Task: estimate the r²SCAN+rVV10 result for Ca3Pd2Bi3 (Cmcm).
Answer: cell volume per atom 25.9 Å^3/atom

Q: What does r²SCAN+rVV10 give for tetragonal TiSr3O5 (I4/mcm, tetragonal)?
A: The cell volume per atom is 14.9 Å^3/atom.

Q: What does r2SCAN give for double perovskite NbLuSr2O6?
A: The cell volume per atom is 13.8 Å^3/atom.

Q: What does r2SCAN give for NdPtSb (P63mc)?
A: The cell volume per atom is 24.4 Å^3/atom.

Q: What does r²SCAN+rVV10 give for trigonal KCs2Sb2Br9 (P-3m1, trigonal)?
A: The cell volume per atom is 36.1 Å^3/atom.

Task: estimate the r2SCAN result for tetragonal Nb4Ta4Ti (I4/mmm, tetragonal).
Answer: cell volume per atom 17.9 Å^3/atom

Task: estimate the r2SCAN result for Sc2ZrAg2Cd (P4/mmm).
Answer: cell volume per atom 20.6 Å^3/atom

Task: estimate the r²SCAN+U result for double perovskite TaCoCa2O6.
Answer: cell volume per atom 11.0 Å^3/atom